{"formula": "K2NiF4-type Ba₂ZrO₄", "xc": "DFT (r2SCAN)", "epitaxial strain on germanium (001) at the optimal symmetry-conserving lattice match [%]": 4.4, "MCIA on the germanium (001) substrate for mismatch up to 2% [Å²]": 145, "misfit strain for the best simple symmetry-preserving match to Ge(001) [%]": 4.4, "misfit strain for the best simple lattice match to Ge(001) [%]": 4.4}